Simulation summary

Si3CGe2 [No. 119], -3.6% [110] uniaxial strain by HSEsol => softest optical mode frequency at q = 0 (negative if unstable) 89.21 1/cm
NaLiSc2Te4 [I-4] by M06-HF => calculated energy gap 7.52 eV
Ag2Ca [No. 74], biaxially strained by +3% in the (010) plane, cell otherwise fixed by MACE-MPA-0 (machine-learned potential) => softest optical mode frequency at q = 0 (negative if unstable) 50.55 1/cm
vanadium diphosphide [No. 12] by DFT (r2SCAN) (remark: without LO-TO splitting) => highest Γ-point phonon frequency 447 1/cm
MgCdGa4O8 [F-43m] by DFT (PBEsol) => volume per atom 11.0 Å^3/atom
Al5InN6 [No. 157] by DFT (PBEsol) => volume per atom 11.2 Å^3/atom
Zn2SiGeN4 [No. 7] by DFT (r2SCAN) => volume per atom 10.8 Å^3/atom
Ti2Ni2InSb [I-42d] by r2SCAN+rVV10 => heat of formation -0.56 eV/atom
Ga2CoSe4 [No. 121], +1.5% (001) biaxial strain by hybrid DFT (HSE06) => lattice constant a 5.548 angstrom, length of lattice vector c 11.20 angstrom, ρ_calc 4.952 g/cm³, avg. NN distance rNN 2.444 angstrom, minimum first-shell distance around Se 2.442 angstrom, largest Se–ligand distance in the first coordination shell 2.451 angstrom
palladium silicide [No. 225] by hybrid DFT (HSE06) => D(E) averaged from about 0.2 eV below to about 0.2 eV above EF 0.259 states/eV per atom, average Fermi velocity 10.53 10⁵ m/s
InIBr2 [No. 8] by DFT-LDA => volume per atom 32.9 Å^3/atom
SrCuO2 [Cmcm], -1% biaxial strain in the (010) plane by DFT-LDA (remark: doubtful: a missing or small moment may come from starting with too little spin, or none) => D(E) averaged from about 0.2 eV below to about 0.2 eV above EF 0.173 states/eV per atom